| Crystal | Space group | System | Theory | Remark | Result |
|---|---|---|---|---|---|
| amorphous HfO2 with 6.7 OH per nm² | - | Ru atom (in a molecule with no bond to the surface; bonded to 10 C) of intact adsorbed Ru(EtCp)2, coverage 0.84 per nm² | r2SCAN ΔSCF on r2SCAN+rVV10 geometries | its lab check passed, but had no case like this; one small patch, and a learned potential made the glass; its calibration, in a metal, may not carry over; less sure for a transition metal in a compound | core-level Ru 3d5/2 binding energy (from the vacuum level of the adsorbate-free surface, calibrated to one measured line) 284.91 eV |
| aqueous cleavage of the Ge-Si bond of Ge(OH)2-Si on an edge of a ten-atom cage cut from silicon and capped with H, as on a (100) face, with Si elsewhere (a cluster model of SiGe) by HF | - | 3 further explicit waters, etchant at 1 mol/L, a second alternative to the lowest path found, direct path with no adduct | ωB97M-V/SMD//B3LYP-D4 | this method missed its lab check; ωB97M-V's barriers for Ge and SiGe are far above those from measured etch rates | Gibbs energy barrier at 25 °C (largest rise from the reactants or any minimum reached first) 133.0 kJ/mol |
| heavily Si-doped GaAlAs$_2$ (P-4m2) with 6.25% substitution on the Al sublattice (6.8×10²⁰ cm⁻³) | - | ordered alloy phase, periodic dopants in the neutral charge state, undoped r2SCAN lattice vectors, spin-orbit effects omitted | DFT-r2SCAN | the same calculation in HSE06 missed its lab check; the sampled k-points may miss some valleys | rise of the absorption edge (undoped host with as many electrons in jellium) 0.365 eV; optical effective mass (undoped host with as many electrons in jellium) 0.329 m_e; unscreened plasma energy (undoped host with as many electrons in jellium) 1.69 eV |
| monoclinic Ga$_2$O$_3$ | - | substitutional rhenium on the gallium site, charge +3, spin 1/2, on the Ga site with 6 O at a mean 2.00 Å, about Cs symmetry, nucleus: Ga with 4 O at 1.80 to 1.99 Å, 3.44 Å from the atom with the most spin | r2SCAN on HSE06 geometries | - | quadrupole coupling eQVzz/h of ⁶⁹Ga 49.3 MHz; net spin on the atom (in its Voronoi cell) 0.001 electrons |
| gas-phase SiH$_2$Cl$_2$ activation by Cu(acac) leading to the oxidative addition product CuH(SiHCl$_2$)(acac) | - | acac: acetylacetonate | PBE0-D3(BJ)//ωB97X-D3(BJ) | the same calculation in ωB97M-V missed its lab check on activation energies; a lower saddle may exist | activation enthalpy at 298 K (from separated reactants, triplet path) 180.5 kJ/mol |
| uncovered (0001) face of titanium | - | C atom (in C5H7O; bonded to 2 C, and to 3 Ti of the surface) of reacted acetylacetone (enol) (split into C5H7O (on Ti), O (on Ti) and H (on Ti)), adsorption density 0.84 nm⁻² | r2SCAN on r2SCAN+rVV10 geometries | other products may be lower | Bader charge of C (ground state) -0.71 e; Bader charge of C (with the core hole, counting its charge) -1.42 e; adsorbate's gain of Bader electrons with the core hole (which overstates the charge transfer) 0.85 |
| hydroxylated α-Al$_2$O$_3$(0001) (15.3 bridging OH/nm²) | - | band of the O-H stretch of OH bonded to two Al (one mode per cell) at the reacting site after the step O-SiMe3* + Al2Me6 → O-Al2Me5* + SiMe4 (earlier: SiMe3(NMe2) binds at O-H and loses NMe2 as HNMe2), 1.4 nm² per periodic cell | r2SCAN+rVV10 | not checked against measurements; the product may have lower forms | infrared intensity (per cell, field normal to the surface) 5.9 km/mol |
| interstitial H near the interface of HfO2 on GaN(0001) | - | 1.1 Å into the amorphous HfO2 from interface 1, the Ga face, (0001), of GaN against HfO2, bonded to 1 O at charge +1, bonded to 1 Ga + 1 Hf at charge -1 | HISS | one site in one model; its depth differs with its charge; the same calculation in HSE06 missed its lab check | transition level above valence band of GaN (+1/-1) 3.99 eV |
| H-terminated InN(000-1) apart from the reaction site | - | reaction C2H5* + H* → C2H6(g) (recombinative desorption) at two neighbouring top atoms (N-C2H5 and N-H), H coverage of 3/4 monolayer, surface supercell of 1.30 nm² | r2SCAN+rVV10 | its electronic state is in doubt | C-H distance at the transition state (a bond that the reaction forms) 1.27 Å; N-C distance at the transition state (a bond that the reaction breaks) 4.26 Å; N-H distance at the transition state (a bond that the reaction breaks) 1.34 Å; lower bound on the transition state's imaginary frequency 1234 cm-1 |
| zinc-blende GaAs | - | substitutional beryllium on the gallium site adjacent to a gallium-site vacancy, charge -1, Cs symmetry, atom: the defect's Be, with 4 As as neighbours | DFT-r2SCAN | the ground state's spin is unsure; a nearby empty level may soften the modes too much | on-site force constant (stiffest axis, with all other atoms held) 6.93 eV/Å²; on-site force constant (middle axis, with all other atoms held) 6.75 eV/Å²; on-site force constant (softest axis, with all other atoms held) 5.73 eV/Å² |
| low-cristobalite SiO$_2$(101) (single-silanol coverage: 4.9 nm⁻²) | - | band of the Si-O stretch of O bonded to Hf and Si (one mode per cell) at the reacting site after the step Hf-O-H* + GaMe3 → Hf-O-GaMe2* + CH4 (earlier: HfCl4 binds at O-H and loses Cl as HCl, then H2O replaces the grafted group's Cl with OH, releasing HCl (three times)), 1.6 nm² per periodic cell | r2SCAN+rVV10 | the product may have lower forms | mean length of the stretching bonds 1.611 Å; Cartesian force constant between the bond's two atoms (along the bond) 26.1 eV/Å²; share of the named motion in the band 47 % |
| antipolar orthorhombic (Pbca) Hf0.5Zr0.5O2 with La on 6.25% of the cation sites and Ta on 6.25% of the cation sites | - | clamped to the polar phase's (001) plane at 0% biaxial strain, in its own lowest orientation, one quasi-random Hf14Zr14La2Ta2O64 cell | DFT-r2SCAN | not checked against measurements | energy relative to the polar Pca21 film -9.7 meV per formula unit |
| 4H-SiC | - | substitutional calcium on the silicon site, 4H polytype, charge -1, spin 1/2, on the quasi-cubic site of Si, about Cs symmetry, nucleus: C with 3 Si at 1.80 to 1.81 Å and 1 Ca at 2.23 Å, 3.76 Å from the atom with the most spin, mean of 2 alike | PBEsol on HSE06 geometries | - | isotropic ¹³C hyperfine coupling a 4.14 MHz; axial ¹³C hyperfine coupling b (A∥ = a + 2b) 7.26 MHz; net spin on the atom (in its Voronoi cell) 0.075 electrons |
| γ-InSe | - | interstitial gold atom | r2SCAN+rVV10 | - | Bader charge of the Au atom (defect charge +1) 0.05 e; Bader charge of the Au atom (defect charge 0) -0.71 e; Bader charge of the Au atom (defect charge -1) -0.82 e |
| RuSi | Pm-3m, #221 | He bound to the Si vacancy, He coordination: 8 Ru + 6 Si | DFT-r2SCAN | - | shortest He-Ru distance 2.60 Å; shortest He-Si distance 2.84 Å; distance of He from the nearest ideal Si site (a vacated one) 0.00 Å |
| amorphous HfOF2 | - | reaction HfH4* → Hf vacancy + HfH4(g) at a top Hf atom (originally bonded to 6 F), 1.39 nm² cell | ωB97M-V//r2SCAN+rVV10 | not checked against measurements; one site of one small amorphous model | desorption energy of the etch product 4.70 eV |
| uncovered (111) face of CoSi$_2$ with a terminal silicon–cobalt–silicon trilayer | - | surface Co atom (bonded to H and 7 Si, and to C of the adsorbate; 0.4 Å below the adsorbate-free surface's top heavy atom) beside reacted InMe3 (split into CH3In (on Co and Si), CH3 (on Co and Si) and CH3 (on Si)), adsorption density 0.91 nm⁻² | r2SCAN+rVV10 | other products may be lower | bond length Co-H 1.82 Å; shortest bond length Co-Si 2.22 Å; longest bond length Co-Si 2.43 Å; bond length Co-C (to the adsorbate) 2.30 Å |
| the reactant complex of the gas-phase protolysis NiCp2 + PH3 → Ni(PH2)Cp + CpH | - | triplet | r2SCAN-D4//ωB97X-D3(BJ) | not checked against measurements | enthalpy at 298 K relative to the separated reactants -3.5 kJ/mol |
| diffusion of the pair of substitutional As and a vacancy on Si sites along the coincidence interface of tetragonal MoSi2(110) with Ta-terminated WC-type TaN(0001) | - | near-coincidence 4:9 cell, rotated through 0.1°, TaN layer under 2.8% and 2.5% in-plane strain | DFT-PBEsol | the same calculation in r2SCAN missed its lab check; an idealized interface | migration barrier (along [-111]) 2.02 eV; migration barrier (in the plane, perpendicular to [-111]) 2.02 eV; migration barrier in the easiest direction minus the bulk's 1.11 eV; migration barrier in the easiest direction minus the bulk's, plus the segregation energy -0.16 eV |
| wurtzite ZnO doped with Sn (2.08% of cation sites), charge-compensated by cation vacancies (2.08% of cation sites) | - | zero stress, one Zn$_{46}$SnO$_{48}$ SQS supercell, coherent switching path through the planar layered-hexagonal structure | r2SCAN+rVV10 | - | volume per cation site (at the transition state) 22.53 Å³; c/a ratio (at the transition state) 1.312; theoretical band gap (at the transition state) 1.42 eV |
| gas-phase dissociation PCl2(hmds)⁺ → PCl2 + hmds⁺ (rearranged) | - | hmds: bis(trimethylsilyl)amido | ωB97M-V//ωB97X-D3(BJ) | not checked against measurements | dissociation energy at 0 K 1.07 eV |
| loss of one F atom from adsorbed Al(CH$_3$)F$_2$ to the surface, forming Al(CH$_3$)F* and F*, on Al-terminated Ni$_2$Al$_3$(10-11) | - | - | rev-vdW-DF2 | this method missed its lab check | activation barrier from the adsorbed reactant 0.52 eV; energy of the transition state relative to the gas-phase reactant -1.80 eV |
| the gas-phase protolysis MoF5I + HI → MoF4I2 + HF | - | - | ωB97X-D3(BJ) | - | Mo-F distance (reacting bond in the first reactant) 1.84 Å; Mo-F Mayer bond order (reacting bond in the first reactant) 0.91; Hirshfeld charge on the Mo in the first reactant 1.00 e; H-I distance (reacting bond in the second reactant) 1.61 Å; H-I Mayer bond order (reacting bond in the second reactant) 0.99 |
| Cl replacing Si at the coincidence-lattice interface between Si-terminated NiSi$_2$(111) and Ta-terminated TaN(0001) in the WC structure | - | solute coverage 1 atom per 0.88 nm², 7:12 coincidence cell, 10.9° rotation, TaN strained -1% and -1% | RPBE | the same calculation in r2SCAN missed its lab check; an idealized interface, with no sites tried inside the TaN; the conductor would break within itself first | Rice-Wang change in the work of separation per solute atom (negative if embrittling) (solute on the TaN fracture surface) -4.16 eV |